{"compound": "O-vacancy defect in an a-In-Ga-O film composition of In:Ga = 1:5 (atomic)", "method": "r²SCAN + transition-state theory", "remark": "a learned potential made the glass; not checked against measurements", "SD over samples of the activation energy for defect diffusion (charge +2, 100–400 °C) [eV]": 0.24}